DFT results

When BeSbHBO4(OH) (space group P1) is calculated with hybrid DFT (HSE06), the calculated bandgap is 4.98 eV.

When FNSi (space group Pca2_1) is calculated with hybrid DFT (HSE06), the calculated bandgap is 7.30 eV.